First-principles data

Task: estimate the PBEsol result for a sheet of WNI (remark: doubtful).
Answer: electron work function 5.1 eV